| Compound | Symmetry | Method | Remark | ΔH<sub>f</sub> [eV/atom] |
|---|---|---|---|---|
| MgGd<sub>2</sub>Co<sub>6</sub>Ni<sub>3</sub> | R3m | PBE+U | - | -0.2 |
| In<sub>2</sub>GaAlSe<sub>6</sub> | P-6m2 | SevenNet-0+D3(BJ) (machine-learned potential) | - | -0.5 |
| Ir3Cu3Al2 | R-3m | vdW-DF-cx | doubtful: it includes the strain energy of another functional's geometry | -0.1 |
| NaLiTa<sub>2</sub>S<sub>6</sub> | Cmmm | r2SCAN | - | -1.1 |